DFT results

Crystal, Symmetry, System, Functional, Remark, Result
SrIn5, P6/mmm, -, HISS, -, average DOS within approximately ±0.2 eV of the Fermi level 0.424 states/eV per atom
LaNb2Al4, I4/mmm, -, r2SCAN+SOC, -, average DOS within approximately ±0.2 eV of the Fermi level 0.798 states/eV per atom
WPt4Cu3 intermetallic, I4/mmm, "(100) surface plane, 5.8 Å film", BEEF-vdW, -, average DOS within approximately ±0.2 eV of the Fermi level 0.785 states/eV per atom
Pd4Au5, I4/mmm, "(110) surface, 12.0 Å film", DFT-HSE06, -, average DOS within approximately ±0.2 eV of the Fermi level 0.306 states/eV per atom
YSc2Al6 intermetallic, P6/mmm, -, SG4, -, average DOS within approximately ±0.2 eV of the Fermi level 0.385 states/eV per atom
SrPtAgGa2 intermetallic, P4/nmm, -, DFT-HSE06, -, average DOS within approximately ±0.2 eV of the Fermi level 0.448 states/eV per atom
HfZr2Ag intermetallic, P4/mmm, "(110) surface plane, 11.1 Å film", DFT-HSE06, doubtful, average DOS within approximately ±0.2 eV of the Fermi level 0.876 states/eV per atom
Sc3PdO (scandium palladium oxide), Cmcm, "(110) surface plane, 9.5 Å film", DFT-HSE06, -, average DOS within approximately ±0.2 eV of the Fermi level 0.569 states/eV per atom
Mg4NiCu2, R-3m, -, DFT-r2SCAN, -, average DOS within approximately ±0.2 eV of the Fermi level 0.386 states/eV per atom
MoCrC (molybdenum chromium carbide), P3m1, "(11-20) surface plane, 5.9 Å film", DFT-HSE06, -, average DOS within approximately ±0.2 eV of the Fermi level 0.431 states/eV per atom; electron spin polarization in an energy window around EF 13.54 %; largest on-site spin moment 2.363 μB
Ir2O2F3, -, "(001)-oriented film, about 11 Å thick (on the ordered crystal's own axes), with Br for the outermost F", DFT (LDA), "doubtful: the cells may be in different spin or electronic states, so their differences needn't come from the stated change", average DOS within approximately ±0.2 eV of the Fermi level 0.541 states/eV per atom
Ba3Ga2Si4, C2/m, "(110) surface, 7.9 Å film", DFT-r2SCAN, -, average DOS within approximately ±0.2 eV of the Fermi level 0.400 states/eV per atom
NbRh8 intermetallic, I4/mmm, "(001) surface plane, 7.6 Å film", r2SCAN+rVV10, -, average DOS within approximately ±0.2 eV of the Fermi level 1.469 states/eV per atom
LaNiSi2 (lanthanum nickel silicide), -, "(11-20)-oriented film, about 8 Å thick (on the ordered crystal's own axes), with Y for the outermost La", vdW-DF-cx, -, average DOS within approximately ±0.2 eV of the Fermi level 0.433 states/eV per atom
Ta2Co3Si (tantalum cobalt silicide), P6_3/mmc, "(10-10) surface plane, 8.3 Å film", DFT-r2SCAN, -, average DOS within approximately ±0.2 eV of the Fermi level 1.010 states/eV per atom
Nb4SbSe8, F-43m, "(001) surface, 5.3 Å film", DFT-HSE06, -, average DOS within approximately ±0.2 eV of the Fermi level 0.377 states/eV per atom
Nb2Te3 (niobium telluride), P2_1/m, -, DFT-r2SCAN, -, average DOS within approximately ±0.2 eV of the Fermi level 0.461 states/eV per atom
V3W intermetallic, Fm-3m, -, r2SCAN-L, -, average DOS within approximately ±0.2 eV of the Fermi level 1.423 states/eV per atom; Fermi velocity averaged over the Fermi surface 4.167 10⁵ m/s
HfTi2Sb, Cmcm, -, MS-PBEl, -, average DOS within approximately ±0.2 eV of the Fermi level 0.760 states/eV per atom
SnSi3CGe3, Amm2, "(010) surface plane, 16.5 Å film", DFT-r2SCAN, "doubtful: the cells may differ in a second way, such as a distortion that only some of them made, so their differences needn't come from the stated change", average DOS within approximately ±0.2 eV of the Fermi level 0.257 states/eV per atom
Y8C4Bi, C2/m, "(110) surface plane, 3.5 Å film", DFT-PBEsol, -, average DOS within approximately ±0.2 eV of the Fermi level 0.840 states/eV per atom
Ta2Pt intermetallic, I4/mmm, -, TM, -, average DOS within approximately ±0.2 eV of the Fermi level 0.976 states/eV per atom; Fermi velocity averaged over the Fermi surface 3.819 10⁵ m/s
Ti6Bi2N (titanium bismuth nitride), P-3m1, "(0001) surface plane, 9.6 Å film", HISS, -, average DOS within approximately ±0.2 eV of the Fermi level 0.512 states/eV per atom
B19′ TiPd, -, "(010) surface plane, 6.8 Å film", DFT-PBEsol, -, average DOS within approximately ±0.2 eV of the Fermi level 1.613 states/eV per atom
Zr2Ni7, C2/m, -, DFT-PBEsol, -, average DOS within approximately ±0.2 eV of the Fermi level 0.865 states/eV per atom
TlFeS2, C2/m, "(100) surface, 5.0 Å film", DFT-PBEsol, -, average DOS within approximately ±0.2 eV of the Fermi level 0.656 states/eV per atom; electron spin polarization in an energy window around EF -19.04 %; largest on-site spin moment 0.491 μB
Ti3FeN (titanium iron nitride), Cmcm, "(110) surface plane, 5.7 Å film", DFT-HSE06, -, average DOS within approximately ±0.2 eV of the Fermi level 0.356 states/eV per atom
Au4ZnGe (gold zinc germanide), Fddd, "(100) surface plane, 9.4 Å film", DFT-HSE06, doubtful, average DOS within approximately ±0.2 eV of the Fermi level 0.229 states/eV per atom
LaVN2 (lanthanum vanadium nitride), P3_121, "(10-10) surface plane, 16.0 Å film", DFT-HSE06, -, average DOS within approximately ±0.2 eV of the Fermi level 0.249 states/eV per atom; electron spin polarization in an energy window around EF 19.77 %; largest on-site spin moment 1.224 μB
Cr3Si4, I4/mmm, "(110) surface, 4.3 Å film", DFT (LDA), -, average DOS within approximately ±0.2 eV of the Fermi level 0.989 states/eV per atom; largest on-site spin moment 0.000 μB
V5Se4 (vanadium selenide), I4/m, "(110) surface plane, 19.5 Å film", DFT-HSE06, -, average DOS within approximately ±0.2 eV of the Fermi level 0.429 states/eV per atom
Pt5Cu4 intermetallic, I4/mmm, -, DFT-r2SCAN, -, average DOS within approximately ±0.2 eV of the Fermi level 0.843 states/eV per atom